According to r2SCAN with spin-orbit coupling, orthorhombic Cs2PbSn in Pmmn has a r2SCAN+SOC band gap of 1.12 eV.
According to r2SCAN+rVV10, tetragonal CaLa2Os2Be2 in I4/mmm has a heat of formation of -0.10 eV/atom.
According to r2SCAN+rVV10, K2SeAt6 in P4/mnc has a total magnetic moment per atom of 0.00 μ_B/atom.
At the DFT-r2SCAN level, tetragonal Cu2MnGeTe4 in I-42m shows a largest atomic magnetic moment of 4.34 μ_B, a spontaneous magnetization of 0.00 T and a lowest energy among non-FM spin configurations, referenced to FM of -13 meV per magnetic atom.
At the r2SCAN+U level, orthorhombic FeOCl in Pmmn shows a largest atomic magnetic moment of 3.90 μ_B, a spontaneous magnetization of 0.00 T and a lowest energy among non-FM spin configurations, referenced to FM of -108 meV per magnetic atom.
At the r2SCAN, from the Fermi surface level, FeSi-type CoSi shows a mean intraband plasma frequency of 0.88 eV.
At the DFT-PBEsol level, Cu4SnS5 in I-4 shows a heat of formation of -0.34 eV/atom.
At the DFT-r2SCAN level, hexagonal Cs2CaNiCl6 in P-6m2 shows a total magnetic moment per atom of 0.00 μ_B/atom.
According to DFT-r2SCAN, Yb2LuNbO6 in R3 has a heat of formation of -3.38 eV/atom.
At the DFT-r2SCAN level, orthorhombic WRe2O6 in Pbcn shows a mass density of 11.40 g/cm3, a formation energy with respect to competing phases of 50 meV per atom, a cohesive energy of 6.26 eV/atom and an electronic DOS g(EF) of 0.10 per eV per atom.
At the DFT-r2SCAN level, LiBeN in I4/mcm shows a heat of formation of -0.83 eV/atom.
At the DFT-HSE06 level, rhombohedral NaCa2P in R-3m shows a mass density of 1.53 g/cm3 and a formation energy with respect to competing phases of 86 meV per atom.
At the DFT-r2SCAN level, orthorhombic Ba2Mn2SnAs4 in Ibam shows a total magnetic moment per atom of 0.00 μ_B/atom.
According to DFT-r2SCAN, orthorhombic NaBF4 in Pmn2_1 has a mass density of 2.57 g/cm3 and a formation energy with respect to competing phases of 8 meV per atom. Measurements on NaBF4 (phase not stated) find a density of 2.47 g/cm³ (298 K, orthorhombic crystals).
At the DFT-HSE06 level, Rb2LiLuF6 in P63mc shows a heat of formation of -3.44 eV/atom.
According to DFT-r2SCAN, Ba3BiAs in R3c has a total magnetic moment per atom of 0.00 μ_B/atom.
At the DFT-r2SCAN level, orthorhombic Tl2PtSe2 in Pbam shows a mass density of 9.54 g/cm3 and a cohesive energy of 3.44 eV/atom.
According to DFT-r2SCAN, tetragonal Nb2CrAu2 in I4/mmm has an incompressibility of 199 GPa.
According to DFT-PBE, rhombohedral AgCu2CrCl6 in R-3 has a volume of 21.8 Å³/atom.
According to DFT-r2SCAN, orthorhombic TcMnP in Pnma has a mass density of 7.31 g/cm3, a cohesive energy of 4.87 eV/atom and an electronic DOS g(EF) of 0.35 per eV per atom.
According to r2SCAN+U, tetragonal Cs2MnF4 in I4/mmm has a largest atomic magnetic moment of 4.23 μ_B, a spontaneous magnetization of 0.00 T and a lowest energy among non-FM spin configurations, referenced to FM of -17 meV per magnetic atom.
At the r2SCAN+U level, orthorhombic Co4Cr16O39 in Pmm2 (remark: the magnetic order is undecided) shows a largest atomic magnetic moment of 1.90 μ_B.
At the DFT-r2SCAN level, cubic K2TiIrO6 in Fm-3m shows a volume of 11.8 Å³/atom.
According to DFT-r2SCAN, orthorhombic LiEuBi in Pnma has a heat of formation of -0.97 eV/atom.